Within r²SCAN, full-Heusler Mn$_{2}$TiSi is found to have an α$_{V}$/3 at 300 K (r2SCAN, full QHA) of 11.5 ppm/°C and a degree of cancellation of the positive thermal expansivity contribution by negative-γ phonon modes at T = 300 K (r2SCAN meta-GGA) of 0.00 %. Within r²SCAN, behierite (TaBO$_{4}$) is found to have an α$_{V}$/3 at 300 K (r2SCAN, full QHA) of 3.1 ppm/°C and a degree of cancellation of the positive thermal expansivity contribution by negative-γ phonon modes at T = 300 K (r2SCAN meta-GGA) of 2 %.